Simulation summary

| formula | space group | case | method | remark | highest zone-center phonon [cm-1] |
|---|---|---|---|---|---|
| As1 I2 Sr2 Tl1 | P$\bar{6}$m2 | biaxially strained by +2.25% in the (0001) plane, cell otherwise fixed | PET-MAD-S 1.6 (machine-learned potential) | without LO-TO splitting | 159 |